Calculated properties

Fe2CoNi (space group P-6m2) by MS2 => magnetic moment 1.87 μB per atom
NiCoAl2 (space group P4/mmm) by DFT (PBEsol) => formation energy -0.63 eV per atom
In2Ga2AlP5 (space group C2), ordered variant in Imm2 by r2SCAN meta-GGA => lattice constant a 5.623 Å, lattice constant b 28.32 Å, lattice constant c 3.974 Å, density 4.086 g/cm³, mean distance to the nearest neighbour 2.412 Å
TiTaNbCo9 (space group P4mm) by PET-OMat-S (machine-learned potential) => shear modulus (Hill average) 107.6 GPa, Young's modulus (Hill average) 275.4 GPa, elastic constant C11 291.8 GPa, elastic constant C12 167.5 GPa, elastic constant C13 166.6 GPa, elastic constant C33 291.1 GPa